Formula  System  Theory  Remark  C_Q(⁶⁷Zn) [MHz]
low-density a-InGaZnO4 (ρ = 4.75 g/cm³)  Zn atom (bonded to 4 O; 1.97 Å from the defect) at an O vacancy (charge +2; the missing O was bonded to 1 In, 1 Ga and 1 Zn; nearest metals Zn at 2.0 Å, In at 2.3 Å, Ga at 2.9 Å, Zn at 3.2 Å and Ga at 3.3 Å)  HSE06 on r2SCAN geometries  such values missed their lab check; a learned potential made the glass  26.9